According to r²SCAN+rVV10, the band of the twist of SiH2 bonded to two Si (mixed with the rock of SiH3 bonded to Si; wag of SiH2 bonded to two Si; one mode per cell) at the reacting site after the step Si2H6(g) → Si2H5* + H* (at the two atoms of one dimer (bare Si and bare Si)) on Si(001)-(2×1) surface terminated with hydrogen except at the reaction site (slab model with a cell area of 2.4 nm²) (remark: not checked against measurements; the product may have lower forms) has an infrared intensity per cell for polarization perpendicular to the surface of 5.3 km/mol. According to HSE06 ΔSCF on r²SCAN geometries, a metal with a share of the trapped electrons at an O vacancy holding one H (charge -1; with two electrons trapped on metals) in amorphous phase of In-Ga-Zn-O with 10:1:1 cation stoichiometry (remark: not checked against measurements; a learned potential made the glass; without the cell's charged background, about 0.2 eV higher per unit of positive charge; most sites may ionize in a larger cell; some sites aren't minima in HSE06; some sites include a lasting rearrangement of the glass; most sites are probably less stable than at charge +1) has a mean Ga 2p core-level binding-energy shift over 7 Ga sites (relative to the Ga mean in the defect-free film) of -0.41 eV, a lower end of the range of Ga 2p binding-energy shifts ΔEb at 7 Ga sites (zero at the Ga mean of the film without defects) of -0.71 eV, a highest gallium 2p binding-energy shift among the 7 sites occupied by gallium, with that element's mean in the defect-free film taken as zero of 0.07 eV, a mean In 3d core-level binding-energy shift over 33 In sites (relative to the In mean in the defect-free film) of -0.38 eV, a lower end of the range of In 3d binding-energy shifts ΔEb at 33 In sites (zero at the In mean of the film without defects) of -1.24 eV and a highest indium 3d binding-energy shift among the 33 sites occupied by indium, with that element's mean in the defect-free film taken as zero of 0.08 eV. According to HSE06, a silicon vacancy close to the Si(001)/Si2N2O interface (site with 4 bonded Si neighbours, 7.8 Å into Si from interface 1) (remark: one site in one model; a nearby site is lower; a lower state of another sort isn't counted; this method missed its lab check) has a vertical (Franck–Condon) transition level from charge state +1 to 0, above EV of Si of 0.51 eV, a lattice relaxation energy following the vertical +1 → 0 transition of 0.46 eV and a mass-weighted displacement ΔQ between charge states +1 and 0 of 6.9 amu^½ Å. According to rev-vdW-DF2, PF3-precovered Mo(110) (3.6 PF3 per nm²) with adsorbed CH3OH (periodic surface cell of 1.12 square nanometres) (remark: this method missed its lab check on clean surfaces) has an adsorption energy E_ads (negative = bound) of -1.20 eV and a change in adsorption energy relative to the clean surface (positive = weaker binding) of -0.36 eV.